When interstitial H in amorphous InGaZnO4 (charge +1, as a hydroxyl whose O is bonded to In at 2.15 Å, In at 2.25 Å, In at 2.51 Å, with the next O 1.84 Å from H) is calculated with r²SCAN (remark: a learned potential made the glass; this method's wavenumbers just missed their lab check), the O-H stretching mode frequency (harmonic) is 3249 cm⁻¹, the d_O-H is 0.991 Å and the Bader charge of H is 0.61 e.